Computed values

1. CCCHCCO adsorbed on Cu(111): rev-vdW-DF2 net Bader charge of the adsorbate -0.73 e, adsorption-induced work function shift Δφ for a surface area of 0.9 nm² per adsorbate -0.37 eV, maximum harmonic vibrational wavenumber of the adsorbate 3031 cm-1
2. SiH(NMe2)3 adsorbed on amorphous Si3N4 with 4.3 NH2 and 4.3 NH per nm², coverage 0.86 per nm², intact: r2SCAN+rVV10 (remark: one small patch, and a learned potential made the glass; the surface is metastable, as it has a lower form) net Bader charge of the adsorbate 0.00 e, adsorption-induced vacuum level shift -0.23 eV
3. adsorbed Ni(PF₃) on Al/Ni-terminated NiAl(110): rev-vdW-DF2 net Bader charge of the adsorbate -0.53 e, adsorption-induced work function shift Δφ for a surface area of 0.94 nm² per adsorbate 0.26 eV, maximum harmonic vibrational wavenumber of the adsorbate 817 cm-1
4. Ru(CH3C(O)CHC(CH2)O)(acac) adsorbed on Ru(10-11), acac: acetylacetonate: rev-vdW-DF2 net Bader charge of the adsorbate -1.45 e, adsorption-induced work function shift Δφ for a surface area of 1.59 nm² per adsorbate -0.99 eV, maximum harmonic vibrational wavenumber of the adsorbate 3049 cm-1